1. Si at the Σ5 (001) twist grain boundary in fcc Ir, one solute atom per 0.74 nm²: DFT (r2SCAN) (remark: this method missed its lab check) segregation energy from a substitutional site in bulk Ir (negative if bound) (most stable site) -0.76 eV